DFT results

Task: estimate the DFT-LDA result for Li2NbO6Ta (No. 12) (remark: doubtful).
Answer: mean electron mass 3.66 electron masses

Task: estimate the LAK result for LiNaO6Ta2 (No. 123) (remark: doubtful).
Answer: mean electron mass 0.45 electron masses

Q: What does GGA-PBEsol give for Ba2BiTaS6 (Fm-3m)?
A: The mean electron mass is 0.59 electron masses.

Task: estimate the GGA-PBEsol result for C (No. 227) (biaxially strained by -3% in the (001) plane).
Answer: mean electron mass 0.39 electron masses
When unstrained C (diamond, Fd-3m) is measured, the electron mass is 0.386 m_e (single crystal, conductivity, time-resolved cyclotron resonance).

Task: estimate the GGA-PBEsol result for AlGaHfMoO8 (No. 8) (biaxially strained by -1.2% in the (010) plane) (remark: doubtful).
Answer: mean electron mass 1.49 electron masses

Q: What does GGA-PBEsol give for a two-dimensional structure of Br3In?
A: The mean electron mass is 0.58 electron masses.

Task: estimate the DFT-LDA result for a sheet of Sn3Ge5S4Se4 (+3% biaxial strain in its plane) (remark: doubtful).
Answer: mean electron mass 0.27 electron masses

Task: estimate the GGA-PBE result for H2O6TeZr (No. 148).
Answer: mean electron mass 1.11 electron masses

Q: What does r2SCAN meta-GGA give for CuGaO4Si (No. 9) (under biaxial strain of +1% in the (001) plane, other dimensions fixed)?
A: The mean electron mass is 1.08 electron masses.

Task: estimate the r2SCAN meta-GGA result for perovskite GdO3Sc (uniaxial [010] strain of +1.6%, laterally clamped).
Answer: mean electron mass 2.29 electron masses

Q: What does GGA-PBEsol give for LaScTaNbO8 (P2)?
A: The mean electron mass is 2.04 electron masses.

Q: What does PBE+D3(BJ) give for Br2CdCl2Zn (No. 8)?
A: The mean electron mass is 0.31 electron masses.

Q: What does LDA+SOC give for ScInN2 (P3m1)?
A: The mean electron mass is 0.20 electron masses.

Task: estimate the GGA-PBE result for Al2AsP (No. 156) (shear strain of +1.2% between the [0001] and [1-100] directions) (remark: doubtful).
Answer: mean electron mass 0.41 electron masses

Task: estimate the DFT-LDA result for As2PbS4 (No. 62) (under 8 GPa pressure).
Answer: mean electron mass 0.26 electron masses

Task: estimate the r2SCAN meta-GGA result for Bi2O6PbTi (No. 146) (biaxially strained by +1% in the (0001) plane) (remark: doubtful).
Answer: mean electron mass 0.84 electron masses